Computed values

[MACE-MPA-0 (machine-learned potential)] WTeSe, sheet: lowest optical phonon at the zone centre (negative if imaginary) = 132.3 cm⁻¹